Calculated properties

CaB2S4 (space group Cc)
functional: r2SCAN
elastic stiffness C11: 52.7 GPa
elastic stiffness C12: 27.2 GPa
elastic stiffness C13: 22.8 GPa
elastic stiffness C22: 50.8 GPa
elastic stiffness C23: 25.2 GPa
elastic stiffness C33: 92.8 GPa

La2Pt4CuZn3 (space group P-4m2)
functional: r2SCAN
elastic stiffness C11: 154 GPa
elastic stiffness C12: 94.1 GPa
elastic stiffness C13: 114 GPa
elastic stiffness C33: 165 GPa
elastic stiffness C44: 29.6 GPa
elastic stiffness C66: 30.8 GPa

Ag1 Ca1 O4 V1 (space group P2_1/m)
functional: r2SCAN
remark: elastically unstable
elastic stiffness C46: 1.1 GPa

Hf3 Mn2 Si3 (space group Cmcm)
functional: r2SCAN
elastic stiffness C11: 183 GPa
elastic stiffness C12: 105 GPa
elastic stiffness C13: 80.2 GPa
elastic stiffness C22: 216 GPa
elastic stiffness C23: 85.2 GPa
elastic stiffness C33: 303 GPa

Ga5 Rh1 Sc3 (space group Amm2)
functional: r2SCAN
elastic stiffness C44: 64.0 GPa
elastic stiffness C55: 66.3 GPa
elastic stiffness C66: 58.5 GPa

Ag2 Cd1 S4 Sn1 (space group Pc)
functional: r²SCAN+rVV10
elastic stiffness C46: 0.4 GPa

In1 Mg1 Sr3 (space group Cmcm)
functional: r2SCAN
elastic stiffness C11: 45.7 GPa
elastic stiffness C12: 14.8 GPa
elastic stiffness C13: 3.4 GPa
elastic stiffness C22: 29.2 GPa
elastic stiffness C23: 14.2 GPa
elastic stiffness C33: 44.9 GPa

B4 Nb2 Ta1 (space group Immm)
functional: r2SCAN
elastic stiffness C11: 579 GPa
elastic stiffness C12: 171 GPa
elastic stiffness C13: 140 GPa
elastic stiffness C22: 508 GPa
elastic stiffness C23: 172 GPa
elastic stiffness C33: 569 GPa

ZnRhF6 (space group R-3)
functional: r2SCAN
elastic stiffness C15: 1.4 GPa

In1 S1 Te1 Y1 (space group R3m)
functional: r²SCAN+rVV10
elastic stiffness C11: 65.3 GPa
elastic stiffness C12: 23.2 GPa
elastic stiffness C13: 21.2 GPa
elastic stiffness C33: 36.1 GPa
elastic stiffness C44: 15.1 GPa
elastic stiffness C14: -1.3 GPa

Rh2PdSn4 (space group R-3m)
functional: r2SCAN
elastic stiffness C11: 160 GPa
elastic stiffness C12: 112 GPa
elastic stiffness C13: 90.6 GPa
elastic stiffness C33: 194 GPa
elastic stiffness C44: 63.8 GPa
elastic stiffness C14: 2.1 GPa

Ca2 F8 Zn1 (space group P-1)
functional: r2SCAN
elastic stiffness C45: -5.9 GPa
elastic stiffness C46: -0.4 GPa
elastic stiffness C56: 9.2 GPa